Q: What does r2SCAN+rVV10 give for the tetragonal P42/nmc phase of Hf0.5Zr0.5O2 with 1.56% of the O sublattice left vacant without charge compensation (coherent with the (111) plane of the polar phase at 0% biaxial strain, in its own most stable orientation, one SQS supercell (Hf16Zr16O63)) (remark: not checked against measurements)?
A: The pseudocubic lattice parameter, shortest axis is 5.059 Å, the intermediate pseudocubic lattice parameter is 5.059 Å and the longest pseudocubic lattice parameter is 5.192 Å.

Task: estimate the r2SCAN+rVV10 result for the orthorhombic antipolar polymorph of Hf0.5Zr0.5O2 with Pbca symmetry (coherent with the (111) plane of the polar phase at +3% biaxial strain, in its own most stable orientation, one SQS supercell (Hf16Zr16O64)) (remark: not checked against measurements).
Answer: pseudocubic lattice parameter, shortest axis 5.090 Å, intermediate pseudocubic lattice parameter 5.122 Å and longest pseudocubic lattice parameter 5.306 Å